Simulation summary

Po2Bi2S, 2D slab, parallel-stacked bilayer, Po on top of Bi / MS0 / CBM depth below vacuum 4.4 eV
tetragonal NbPd (space group No. 129) / HSE06 / near-Fermi-level density of states (DOS, window half-width ≈ 0.4 eV) 0.602 states/eV per atom
Pd2AgZn (space group P4/mmm) / SOGGA11 / formation energy -0.3 eV per atom
hexagonal EuZnSi (space group No. 194) / MACE-MPA-0 (machine-learned potential) / formation energy -0.5 eV per atom